DFT results

With transition-state theory on optB88-vdW//r²SCAN+rVV10 (no better than guessing on published processes), we obtain for the initial uptake of (1-ethyl-1,4-cyclohexadiene)(ethylbenzene)ruthenium after the inhibitor 3-hexyne (100 Pa; a layer with a one-molecule gap in each cell wherever it stays) on pristine TiN(100) against an amorphous SiO2 surface carrying 4.1 OH groups per nm² (p_precursor = 10 Pa) (remark: r2SCAN+rVV10 missed its lab check on sticking probabilities; first steps on ideal surfaces, not a film's selectivity; one patch of a glass that a learned potential made; the reference surface relaxed to a lower form; the slab has a lower form; this approach missed its lab check on selectivity; uptake on SiO2 is rough; uptake on TiN(100) is rough) a log₁₀ of the uptake-rate ratio of TiN(100) to SiO2 at 150 °C of -16.6.